At the a fit to the RPA's screening (on r²SCAN's bands) level, BiZn2O2(AsO4) (space group Pnma) shows a range-separation parameter of 1.36 Å⁻¹.
At the a fit to the RPA's screening (on r²SCAN's bands) level, K2Te3 (space group Cmc21) shows a range-separation parameter of 1.07 Å⁻¹.
According to a fit to the RPA's screening (on r²SCAN's bands), orthorhombic LiORb (space group Pnma) has a range-separation parameter of 1.27 Å⁻¹.
At the a fit to the RPA's screening (on r²SCAN's bands) level, tetragonal HgMgTe2 (space group I-42d) shows a range-separation parameter of 1.10 Å⁻¹.
According to a fit to the RPA's screening (on r²SCAN's bands), tetragonal Cd3HgTe4 (space group I-42m) has a range-separation parameter of 1.12 Å⁻¹.
At the a fit to the RPA's screening (on r²SCAN's bands) level, orthorhombic perovskite CaHfO3 shows a range-separation parameter of 1.44 Å⁻¹.
At the a fit to the RPA's screening (on r²SCAN's bands) level, tetragonal CuGaS4Zn2 (space group I-42m) shows a range-separation parameter of 1.28 Å⁻¹.
According to a fit to the RPA's screening (on r²SCAN's bands), monoclinic AlInS2Se (space group Cc) has a range-separation parameter of 1.21 Å⁻¹.
At the a fit to the RPA's screening (on r²SCAN's bands) level, rhombohedral Ba3Lu4O9 (space group R3) shows a range-separation parameter of 1.40 Å⁻¹.
According to a fit to the RPA's screening (on r²SCAN's bands), Sc4Ge3O12 (space group P-1) has a range-separation parameter of 1.47 Å⁻¹.
At the a fit to the RPA's screening (on r²SCAN's bands) level, orthorhombic BiO6PZn2 (space group Pnma) shows a range-separation parameter of 1.40 Å⁻¹.
According to a fit to the RPA's screening (on r²SCAN's bands), tetragonal Mg4O5Zn (space group I4/m) has a range-separation parameter of 1.47 Å⁻¹.